{"formula": "amorphous Al2O3 with 7.2 OH per 100 Å² of surface", "case": "reaction PhCOOH → C7H5O2* + H* (by O-H scission; PhCOOH = benzoic acid), 1.11 nm² cell, gas at 10 Pa", "xc": "transition-state theory on optB88-vdW//r2SCAN+rVV10", "remark": "r2SCAN+rVV10 missed its lab check on sticking probabilities; includes a surface proton's move; one patch of a glass that a learned potential made; other bonds change too; the slab has a lower form", "log10 of the first-order rate constant for reaction of the adsorbed species, in s⁻¹, at 250 °C": 10.6}
{"formula": "a-Si3N4 with 4.3 NH2/nm² and 4.3 NH/nm²", "case": "reaction N-H* + AlH3(NMe3) → N-AlH2(NMe3)* + H2 (AlH3(NMe3) = trihydrido(trimethylamine)aluminium), 1.16 nm² cell, gas at 10 Pa", "xc": "transition-state theory on HSE06-D3(BJ)//r2SCAN+rVV10", "remark": "r2SCAN+rVV10 missed its lab check on sticking probabilities; its edge-sharing tetrahedra may be unusually reactive; one patch of a glass that a learned potential made; the slab has a lower form; with estimated vibrations", "log10 of the first-order rate constant for reaction of the adsorbed species, in s⁻¹, at 250 °C": 3.4}